Calculated properties

| crystal | symmetry | method | energy above hull [meV/atom] | cohesive energy [eV/atom] | density [g/cm³] |
|---|---|---|---|---|---|
| AlS7VY3 | P6_3 | r2SCAN meta-GGA | 0.0 | 5.45 | 3.82 |